- gaseous AuMe(C2H4), name: (ethylene)(methyl)gold: ωB97M-V//ωB97X-D3(BJ) C 2p share of the extra electron's orbital in the relaxed anion 82 %, Au 6s share of the extra electron's orbital in the relaxed anion 9 %, root-mean-square radius of the extra electron's orbital in the relaxed anion 2.1 Å
- gaseous MnBr(CO)2, name: bromodicarbonylmanganese: ωB97M-V//ωB97X-D3(BJ) (remark: a ground state's spin is unsure; spin-contaminated) C 2p share of the extra electron's orbital in the relaxed anion 41 %, Mn 3d share of the extra electron's orbital in the relaxed anion 29 %, O 2p share of the extra electron's orbital in the relaxed anion 24 %, share of the extra electron's orbital in the relaxed anion that lies outside the free atoms' occupied shells 6 %, root-mean-square radius of the extra electron's orbital in the relaxed anion 1.8 Å
- gaseous BMe2(OAc), name: (acetato)dimethylborane: ωB97M-V//ωB97X-D3(BJ) (remark: the ion is at best metastable) C 2p share of the extra electron's orbital in the relaxed anion 47 %, O 2p share of the extra electron's orbital in the relaxed anion 29 %, C 2s share of the extra electron's orbital in the relaxed anion 8 %, H 1s share of the extra electron's orbital in the relaxed anion 7 %, share of the extra electron's orbital in the relaxed anion that lies outside the free atoms' occupied shells 6 %, root-mean-square radius of the extra electron's orbital in the relaxed anion 1.8 Å
- gaseous Co(NH2)(chd), name: amido(1,3-cyclohexadiene)cobalt: ωB97M-V//ωB97X-D3(BJ) (remark: a ground state's spin is unsure) C 2p share of the extra electron's orbital in the relaxed anion 70 %, Co 4s share of the extra electron's orbital in the relaxed anion 8 %, Co 3d share of the extra electron's orbital in the relaxed anion 7 %, H 1s share of the extra electron's orbital in the relaxed anion 5 %, root-mean-square radius of the extra electron's orbital in the relaxed anion 2.1 Å
- gaseous HfCl4(NCMe), name: (acetonitrile)tetrachlorohafnium: ωB97M-V//ωB97X-D3(BJ) C 2p share of the extra electron's orbital in the relaxed anion 36 %, N 2p share of the extra electron's orbital in the relaxed anion 27 %, Hf 5d share of the extra electron's orbital in the relaxed anion 12 %, C 2s share of the extra electron's orbital in the relaxed anion 9 %, Cl 3p share of the extra electron's orbital in the relaxed anion 5 %, share of the extra electron's orbital in the relaxed anion that lies outside the free atoms' occupied shells 6 %
- gaseous Rh(allyl)(CO)2, name: (allyl)dicarbonylrhodium: ωB97M-V//ωB97X-D3(BJ) C 2p share of the extra electron's orbital in the relaxed anion 57 %, Rh 4d share of the extra electron's orbital in the relaxed anion 14 %, O 2p share of the extra electron's orbital in the relaxed anion 13 %, C 2s share of the extra electron's orbital in the relaxed anion 5 %, share of the extra electron's orbital in the relaxed anion that lies outside the free atoms' occupied shells 10 %, root-mean-square radius of the extra electron's orbital in the relaxed anion 2.3 Å
- gaseous CH2=CMeCOOMe, name: methyl methacrylate: ωB97M-V//ωB97X-D3(BJ) (remark: the ion is at best metastable) C 2p share of the extra electron's orbital in the relaxed anion 74 %, O 2p share of the extra electron's orbital in the relaxed anion 18 %, share of the extra electron's orbital in the relaxed anion that lies outside the free atoms' occupied shells 7 %, root-mean-square radius of the extra electron's orbital in the relaxed anion 2.1 Å
- gaseous pyridazine: ωB97M-V//ωB97X-D3(BJ) (remark: more diffuse functions might bind the anion more; the ion is at best metastable) C 2p share of the extra electron's orbital in the relaxed anion 50 %, N 2p share of the extra electron's orbital in the relaxed anion 46 %, root-mean-square radius of the extra electron's orbital in the relaxed anion 2.0 Å
- gaseous C2F5COF, name: pentafluoropropionyl fluoride: ωB97M-V//ωB97X-D3(BJ) C 2p share of the extra electron's orbital in the relaxed anion 42 %, O 2p share of the extra electron's orbital in the relaxed anion 31 %, C 2s share of the extra electron's orbital in the relaxed anion 11 %, F 2p share of the extra electron's orbital in the relaxed anion 8 %, share of the extra electron's orbital in the relaxed anion that lies outside the free atoms' occupied shells 8 %, root-mean-square radius of the extra electron's orbital in the relaxed anion 1.6 Å
- gaseous B(vinyl)3, name: trivinylborane: ωB97M-V//ωB97X-D3(BJ) C 2p share of the extra electron's orbital in the relaxed anion 63 %, B 2p share of the extra electron's orbital in the relaxed anion 32 %, share of the extra electron's orbital in the relaxed anion that lies outside the free atoms' occupied shells 5 %, root-mean-square radius of the extra electron's orbital in the relaxed anion 2.5 Å
- gaseous Ir(C5Me5)(C2H4)2, name: bis(ethylene)(pentamethylcyclopentadienyl)iridium: ωB97M-V//ωB97X-D3(BJ) (remark: more diffuse functions might bind the anion more; the ion is at best metastable) C 2p share of the extra electron's orbital in the relaxed anion 59 %, Ir 5d share of the extra electron's orbital in the relaxed anion 23 %, H 1s share of the extra electron's orbital in the relaxed anion 6 %, share of the extra electron's orbital in the relaxed anion that lies outside the free atoms' occupied shells 8 %, root-mean-square radius of the extra electron's orbital in the relaxed anion 2.5 Å
- gaseous HCNH, name: iminomethyl radical: ωB97M-V//ωB97X-D3(BJ) C 2p share of the extra electron's orbital in the relaxed anion 48 %, N 2p share of the extra electron's orbital in the relaxed anion 20 %, C 2s share of the extra electron's orbital in the relaxed anion 15 %, H 1s share of the extra electron's orbital in the relaxed anion 5 %, share of the extra electron's orbital in the relaxed anion that lies outside the free atoms' occupied shells 9 %, root-mean-square radius of the extra electron's orbital in the relaxed anion 1.6 Å
- gaseous Pt(CO)2(CNMe), name: dicarbonyl(methyl isocyanide)platinum: ωB97M-V//ωB97X-D3(BJ) C 2p share of the extra electron's orbital in the relaxed anion 65 %, O 2p share of the extra electron's orbital in the relaxed anion 10 %, N 2p share of the extra electron's orbital in the relaxed anion 8 %, share of the extra electron's orbital in the relaxed anion that lies outside the free atoms' occupied shells 11 %, root-mean-square radius of the extra electron's orbital in the relaxed anion 2.5 Å
- gaseous Cr(CO)6, name: hexacarbonylchromium: ωB97M-V//ωB97X-D3(BJ) C 2p share of the extra electron's orbital in the relaxed anion 48 %, O 2p share of the extra electron's orbital in the relaxed anion 25 %, Cr 3d share of the extra electron's orbital in the relaxed anion 15 %, C 2s share of the extra electron's orbital in the relaxed anion 6 %, share of the extra electron's orbital in the relaxed anion that lies outside the free atoms' occupied shells 6 %, root-mean-square radius of the extra electron's orbital in the relaxed anion 2.1 Å
- gaseous C2F, name: fluoroethynyl radical: ωB97M-V//ωB97X-D3(BJ) C 2p share of the extra electron's orbital in the relaxed anion 88 %, F 2p share of the extra electron's orbital in the relaxed anion 8 %, root-mean-square radius of the extra electron's orbital in the relaxed anion 1.3 Å
- gaseous C2F3, name: trifluorovinyl radical: ωB97M-V//ωB97X-D3(BJ) C 2p share of the extra electron's orbital in the relaxed anion 55 %, C 2s share of the extra electron's orbital in the relaxed anion 26 %, F 2p share of the extra electron's orbital in the relaxed anion 14 %, share of the extra electron's orbital in the relaxed anion that lies outside the free atoms' occupied shells 5 %, root-mean-square radius of the extra electron's orbital in the relaxed anion 1.3 Å
- gaseous C2H, name: ethynyl radical: ωB97M-V//ωB97X-D3(BJ) C 2p share of the extra electron's orbital in the relaxed anion 59 %, C 2s share of the extra electron's orbital in the relaxed anion 34 %, share of the extra electron's orbital in the relaxed anion that lies outside the free atoms' occupied shells 5 %, root-mean-square radius of the extra electron's orbital in the relaxed anion 1.2 Å
- gaseous TaF5(NCMe), name: (acetonitrile)pentafluorotantalum: ωB97M-V//ωB97X-D3(BJ) C 2p share of the extra electron's orbital in the relaxed anion 36 %, N 2p share of the extra electron's orbital in the relaxed anion 28 %, Ta 5d share of the extra electron's orbital in the relaxed anion 11 %, C 2s share of the extra electron's orbital in the relaxed anion 10 %, F 2p share of the extra electron's orbital in the relaxed anion 5 %, H 1s share of the extra electron's orbital in the relaxed anion 4 %
- gaseous Cr(CO)5, name: pentacarbonylchromium: ωB97M-V//ωB97X-D3(BJ) C 2p share of the extra electron's orbital in the relaxed anion 41 %, Cr 3d share of the extra electron's orbital in the relaxed anion 30 %, O 2p share of the extra electron's orbital in the relaxed anion 19 %, share of the extra electron's orbital in the relaxed anion that lies outside the free atoms' occupied shells 5 %, root-mean-square radius of the extra electron's orbital in the relaxed anion 2.0 Å
- gaseous Ir(thd)(CO)2, name: dicarbonyl(2,2,6,6-tetramethyl-3,5-heptanedionato)iridium: ωB97M-V//ωB97X-D3(BJ) C 2p share of the extra electron's orbital in the relaxed anion 70 %, O 2p share of the extra electron's orbital in the relaxed anion 22 %, root-mean-square radius of the extra electron's orbital in the relaxed anion 2.1 Å
- gaseous GaH3(C2H4), name: (ethylene)trihydridogallium: ωB97M-V//ωB97X-D3(BJ) C 2p share of the extra electron's orbital in the relaxed anion 79 %, H 1s share of the extra electron's orbital in the relaxed anion 8 %, Ga 4p share of the extra electron's orbital in the relaxed anion 8 %, root-mean-square radius of the extra electron's orbital in the relaxed anion 1.9 Å
- gaseous 2-C4F8, name: (E)-octafluoro-2-butene: ωB97M-V//ωB97X-D3(BJ) (remark: the ion is twisted about the double bond) C 2p share of the extra electron's orbital in the relaxed anion 69 %, F 2p share of the extra electron's orbital in the relaxed anion 20 %, C 2s share of the extra electron's orbital in the relaxed anion 5 %, root-mean-square radius of the extra electron's orbital in the relaxed anion 1.6 Å
- gaseous Ir(acac)(C4H6), name: (acetylacetonato)(butadiene)iridium: ωB97M-V//ωB97X-D3(BJ) C 2p share of the extra electron's orbital in the relaxed anion 62 %, O 2p share of the extra electron's orbital in the relaxed anion 23 %, H 1s share of the extra electron's orbital in the relaxed anion 9 %, share of the extra electron's orbital in the relaxed anion that lies outside the free atoms' occupied shells 5 %, root-mean-square radius of the extra electron's orbital in the relaxed anion 2.1 Å
- gaseous CH2tBu, name: neopentyl radical: ωB97M-V//ωB97X-D3(BJ) C 2p share of the extra electron's orbital in the relaxed anion 85 %, C 2s share of the extra electron's orbital in the relaxed anion 10 %, root-mean-square radius of the extra electron's orbital in the relaxed anion 1.7 Å
- gaseous Co(SiH3)(CO)4, name: tetracarbonyl(silyl)cobalt: ωB97M-V//ωB97X-D3(BJ) C 2p share of the extra electron's orbital in the relaxed anion 32 %, Co 3d share of the extra electron's orbital in the relaxed anion 23 %, O 2p share of the extra electron's orbital in the relaxed anion 18 %, Si 3p share of the extra electron's orbital in the relaxed anion 10 %, C 2s share of the extra electron's orbital in the relaxed anion 8 %, share of the extra electron's orbital in the relaxed anion that lies outside the free atoms' occupied shells 4 %
- gaseous Ni(CO)(CNMe), name: carbonyl(methyl isocyanide)nickel: ωB97M-V//ωB97X-D3(BJ) C 2p share of the extra electron's orbital in the relaxed anion 68 %, N 2p share of the extra electron's orbital in the relaxed anion 9 %, O 2p share of the extra electron's orbital in the relaxed anion 6 %, share of the extra electron's orbital in the relaxed anion that lies outside the free atoms' occupied shells 10 %, root-mean-square radius of the extra electron's orbital in the relaxed anion 2.4 Å
- gaseous BCl2(acac), name: (acetylacetonato)dichloroborane: ωB97M-V//ωB97X-D3(BJ) C 2p share of the extra electron's orbital in the relaxed anion 68 %, O 2p share of the extra electron's orbital in the relaxed anion 19 %, H 1s share of the extra electron's orbital in the relaxed anion 9 %, share of the extra electron's orbital in the relaxed anion that lies outside the free atoms' occupied shells 4 %, root-mean-square radius of the extra electron's orbital in the relaxed anion 2.0 Å
- gaseous CN, name: cyano radical: ωB97M-V//ωB97X-D3(BJ) C 2p share of the extra electron's orbital in the relaxed anion 38 %, C 2s share of the extra electron's orbital in the relaxed anion 35 %, N 2p share of the extra electron's orbital in the relaxed anion 17 %, share of the extra electron's orbital in the relaxed anion that lies outside the free atoms' occupied shells 8 %, root-mean-square radius of the extra electron's orbital in the relaxed anion 1.3 Å
- gaseous Ir(acac)(chd), name: (acetylacetonato)(1,3-cyclohexadiene)iridium: ωB97M-V//ωB97X-D3(BJ) C 2p share of the extra electron's orbital in the relaxed anion 61 %, O 2p share of the extra electron's orbital in the relaxed anion 23 %, H 1s share of the extra electron's orbital in the relaxed anion 9 %, share of the extra electron's orbital in the relaxed anion that lies outside the free atoms' occupied shells 5 %, root-mean-square radius of the extra electron's orbital in the relaxed anion 2.2 Å
- gaseous Hacnac, name: 4-methylamino-3-penten-2-one: ωB97M-V//ωB97X-D3(BJ) (remark: more diffuse functions might bind the anion more; the ion is at best metastable) C 2p share of the extra electron's orbital in the relaxed anion 60 %, O 2p share of the extra electron's orbital in the relaxed anion 14 %, H 1s share of the extra electron's orbital in the relaxed anion 10 %, N 2p share of the extra electron's orbital in the relaxed anion 6 %, share of the extra electron's orbital in the relaxed anion that lies outside the free atoms' occupied shells 9 %, root-mean-square radius of the extra electron's orbital in the relaxed anion 2.3 Å
- gaseous AlCl3(NCMe), name: (acetonitrile)trichloroaluminium: ωB97M-V//ωB97X-D3(BJ) C 2p share of the extra electron's orbital in the relaxed anion 38 %, N 2p share of the extra electron's orbital in the relaxed anion 35 %, C 2s share of the extra electron's orbital in the relaxed anion 11 %, H 1s share of the extra electron's orbital in the relaxed anion 5 %, share of the extra electron's orbital in the relaxed anion that lies outside the free atoms' occupied shells 7 %, root-mean-square radius of the extra electron's orbital in the relaxed anion 1.7 Å
- gaseous CClI, name: chloroiodomethylene: ωB97M-V//ωB97X-D3(BJ) C 2p share of the extra electron's orbital in the relaxed anion 75 %, Cl 3p share of the extra electron's orbital in the relaxed anion 12 %, I 5p share of the extra electron's orbital in the relaxed anion 10 %, root-mean-square radius of the extra electron's orbital in the relaxed anion 1.6 Å